Formula; System; measured; Method; Remark; Result
a free-standing (101) film of 6 cation layers cut from tetragonal (P42/nmc) ZrO2; indexed on a 3.6 × 3.6 × 5.2 Å cell, bare, doped with 1 Sr for Zr and 1 O vacancy per 45 Å² cell, dopants in the outermost cation layer; -; r2SCAN+rVV10; "this method missed its lab check; the doped film is only metastable with the dopants in the middle"; segregation energy from the film's middle (negative if favorable) -1.989 eV per Sr
reaction Ru(EtCp)2* → Ru(EtCp)* + (EtCp)* on Ru(0001) precovered with 5.0 H per nm²; A = 1.59 nm²; -; RPBE//rev-vdW-DF2; "the search may have missed a lower arrangement of the layer; a lower path, on which other bonds change too, may exist; the path may rise further; only an estimate, as no saddle converged"; energy of the activated complex relative to the reactant in the gas phase 2.66 eV
trimethyl(pyrrolidino)silane adsorbed on amorphous SiO2 with 4.1 Si-CH3 per nm²; molecular adsorption, coverage 0.69 nm⁻²; -; HSE06-D3//r2SCAN+rVV10; "not checked against measurements; one small patch, and a learned potential made the glass"; adsorbate binding energy Eb (more negative = stronger binding) -0.78 eV
adsorbate-free Si0.5Ge0.5(100) with p(2×2) dimer buckling; recoil ejection of Ge from the surface, kick 25° from the outward normal at a random open azimuth to the Ge atom, which has 2 Ge-Ge and 1 Ge-Si bonds to the surface and is outermost, 1.22 nm² cell at 0 K, one trajectory after a recoil of 6.7 eV; -; r2SCAN molecular dynamics; -; "attractive force drawing Ge back to the surface after 13.9 fs 2.47 eV/Å; attractive force drawing Ge back to the surface after 28.49 fs 3.10 eV/Å; attractive force drawing Ge back to the surface after 49.69 fs 2.28 eV/Å; attractive force drawing Ge back to the surface after 76.74 fs 1.29 eV/Å; attractive force drawing Ge back to the surface after 108.53 fs 0.75 eV/Å; attractive force drawing Ge back to the surface after 160.21 fs 0.34 eV/Å"
CH3O adsorbed on Al-terminated Al3Ti(110); -; -; rev-vdW-DF2; -; "smallest bond length between O of the adsorbate and Al of the surface 1.90 Å; intra-adsorbate C–H bond length 1.10 Å; intra-adsorbate C–O bond length 1.45 Å"
amorphous-SiO2/β-Ga2O3(-201) stack; "O atom (bonded to 3 Ga at 1.85 to 1.95 Å; 6.0 Å into the β-Ga2O3 from the interface) in a stack"; -; HSE06 ΔSCF; "atoms' shifts narrowly missed their lab check; one small model of the interface"; O 1s binding energy shift with respect to the average peak position within the β-Ga2O3 -0.26 eV
Si(111) with every atop Si site capped by one H atom; ordered monolayer of the alkene C4H8 (Si-H* + R-CH=CH2 → Si-CH2CH2R*, R = ethyl), 3.13 molecules/nm², 2 per cell; -; optB88-vdW on rev-vdW-DF2 geometries; not checked against measurements; energy change per molecule on reaction of the gas with the uncoated surface (negative if energy is released) -1.56 eV
aqueous cleavage of the Si-N bond of SiF3-N(SiH3)2 (a cluster model of silicon nitride) by water (helped by NH4⁺); extra explicit waters: 3, etchant: 1 M, mechanism: associative; -; ωB97M-V/SMD//B3LYP-D4; "this method missed its lab check; ωB97M-V's Si-N barriers are far below those from measured etch rates"; "in vacuo electronic energy contribution to the free energy of activation at 25 °C 16.5 kJ mol⁻¹; continuum solvation contribution to the Gibbs energy of activation at 25 °C -47.9 kJ mol⁻¹; ΔZPVE term in ΔG‡ (25 °C) 7.0 kJ mol⁻¹; thermal correction to ΔH‡ at 25 °C (ZPE not included) -6.1 kJ mol⁻¹; −TΔS‡ at 25 °C 70.4 kJ mol⁻¹"
H-terminated Si0.75Ge0.25(001)-(2×1); reaction H* + H* → H2(g) (recombinative desorption) at neighbouring atoms of two dimers in one row (Si-H and Si-H), surface supercell of 2.41 nm²; -; r2SCAN+rVV10; one random arrangement of the alloy; "transition-state interatomic distance of the H–H bond made in the reaction 0.80 Å; TS bond length of the shorter of the two Si–H bonds that are cleaved 2.29 Å; TS bond length of the longer of the two Si–H bonds that are cleaved 2.29 Å; minimum possible magnitude of the imaginary frequency at the saddle point 325 1/cm"
fcc calcium; -; a = 5.571 Å (α, fcc, 298 K); DFT (PBEsol); -; lattice constant a 5.4549 Å
an isolated pair of neutral S and Lu atoms; lowest electronic state found, relative to the separate atoms; -; scalar-relativistic CCSD(T); not checked against measurements; "E_int at R = 1 Å 122.2 eV; E_int at R = 1.3 Å 32.09 eV; E_int at R = 1.4 Å 20.29 eV; E_int at R = 1.5 Å 12.09 eV; E_int at R = 1.6 Å 6.086 eV; E_int at R = 1.8 Å -1.030 eV"
diffusion of the pair of substitutional Cr and a vacancy on Al sites along the (10-14) twin boundary in corundum Al2O3; charge state -3; -; DFT (PBEsol); "not checked against measurements; no finite-size charge correction; the two grains differ in potential"; "diffusion barrier along [-12-10] 2.57 eV; diffusion barrier along [-2021] 2.20 eV; minimum migration barrier over directions, relative to the bulk value -0.72 eV"
gallium arsenide; gallium–arsenic divacancy (VGa–VAs), lowest-energy configuration for each charge state; -; HSE06 hybrid DFT; -; "minimum principal component of the elastic dipole tensor, charge state +1, Fermi level at the valence band maximum (positive for expansion) -0.6 eV; middle eigenvalue of the elastic dipole tensor, charge state +1, EF at the valence band maximum (positive for lattice expansion) 1.8 eV; largest principal value of the elastic dipole tensor in charge state +1 with the Fermi level at the VBM (positive for lattice expansion) 4.9 eV"
amorphous In-Ga-Zn-O (In:Ga:Zn = 4:2:3); "O atom (neighbours Zn at 2.00 Å (which has 4 O), In at 2.09 Å (5 O), In at 2.20 Å (5 O), In at 2.45 Å (6 O); 2.23 Å from the defect) at an O vacancy (charge +2; the missing O was bonded to 2 In, 1 Ga and 1 Zn; nearest metals Zn at 2.0 Å, In at 2.3 Å, In at 2.4 Å, Ga at 2.5 Å and Ga at 2.7 Å), smeared by 1 eV, energy axis anchored to the peak position measured for ZnO"; -; r2SCAN with half a core hole; "not checked against measurements; a learned potential made the glass"; "peak absorption cross section at the oxygen K edge (1st peak out of 3) 1.20 Mb; σ_peak (O K-edge, 2nd of 3 peaks) 0.88 Mb; maximum cross-section of the 3rd of 3 peaks in the O K-edge absorption spectrum 0.45 Mb"
monolayer CuInP2S6 in the CuInP2S6-type structure; in a form with no polar shift, on its own relaxed lattice; -; DFT (PBEsol); not checked against measurements; relative energy (polar phase taken as zero) 217.92 meV per 10-atom cell
Y atom inserted into amorphous SiO2; +2 charge state, Fermi level at the middle of the gap, averaged over supercells using the most stable site in each; -; DD-PBE0 on r2SCAN geometries; "not checked against measurements; a learned potential made the glass; charge or spin leaves the guest in some cells"; insertion energy relative to an isolated Y atom -5.41 eV